Computed values

Task: estimate the scalar-relativistic MP2 result for an isolated Ti⁰–Ti⁰ atom pair (lowest electronic state found, spin-unrestricted) (remark: unlike r2SCAN's).
Answer: net number of unpaired spins at a separation of 0.9 Å 0.00, net number of unpaired spins at a separation of 1 Å 2, net number of unpaired spins at a separation of 1.1 Å 2, net number of unpaired spins at a separation of 1.2 Å 2, net number of unpaired spins at a separation of 1.3 Å 2 and net number of unpaired spins at a separation of 1.6 Å 0.00

Q: What does r2SCAN ΔSCF on r2SCAN+rVV10 geometries give for an N atom (in a molecule with no bond to the surface; bonded to 3 H; accepting an H bond from O, donating an H bond to O) of intact adsorbed NH3 on hydroxylated α-cristobalite SiO2(101) (single silanols, 4.9 OH/nm²) (coverage 0.61 per nm²) (remark: not checked against measurements)?
A: The XPS chemical shift of N 1s vs. N bonded to 3 H in NH3(g) is 0.32 eV, the initial-state component of the N 1s binding energy shift with respect to N coordinated by 3 H atoms in gaseous NH3 is 1.41 eV and the electronic relaxation part of the nitrogen 1s XPS shift, referenced to N attached to 3 H in NH3 vapour is -1.09 eV.

Task: estimate the PBE0-D3(BJ)//ωB97X-D3(BJ) result for the gas-phase dissociative electron attachment e⁻ + CFI2 → CFI + I⁻ (remark: not checked against measurements).
Answer: thermochemical threshold at 0 K -1.29 eV

Q: What does DD-PBE0 on HSE06 geometries give for an As_O center in monoclinic hafnium oxide (space group P2_1/c) (charge +2, spin 1/2, on the O site with 3 Hf at a mean 2.08 Å, about C1 symmetry, nucleus: Hf with 6 O at 2.02 to 2.29 Å and 1 As at 2.83 Å, 2.83 Å from the atom with the most spin) (remark: this charge is never the stable one)?
A: The spin density integrated over the atom's Voronoi cell is 0.096 electrons.

Q: What does LAK + Landauer transport give for the Σ25 (430)[001] symmetric tilt grain boundary in CsCl-type IrAl (remark: the same calculation in r2SCAN missed its lab check on pure metals' clean boundaries; a lower structure may exist; may not be converged)?
A: The specific resistance is 6.45 fΩ m², the mean electron reflectivity is 64.6 % and the Landauer conductance divided by cross-sectional area is 0.1000 ×10¹⁵ S/m².

Task: estimate the scalar-relativistic r2SCAN result for neutral atomic vanadium in the gas phase (lowest spin-unrestricted state found) (remark: r2SCAN's free V atom has a configuration that isn't the lowest in CCSD(T)).
Answer: net number of unpaired spins 5 and highest occupied orbital energy -2.80 eV

Task: estimate the r²SCAN result for an O atom (bonded to 1 In, 1 Ga and 1 Zn; 3.03 Å from the defect) at interstitial H (charge -1; as H on metal; nearest metals In at 1.8 Å, In at 2.3 Å, In at 2.4 Å, Zn at 2.7 Å and In at 3.4 Å) in amorphous 5:1:3 indium-gallium-zinc oxide (remark: such values missed their lab check; a learned potential made the glass; usually not the lowest form at this charge; includes a lasting rearrangement of the glass).
Answer: C_Q(¹⁷O) 4.62 MHz and η_Q 0.34

Q: What does B2GP-PLYP-D3(BJ)//ωB97X-D3(BJ) give for the reaction MoF3(g) + e⁻ → MoF2⁺(g) + F⁻(g) + e⁻ (remark: not checked against measurements)?
A: The thermochemical threshold at 0 K is 10.82 eV.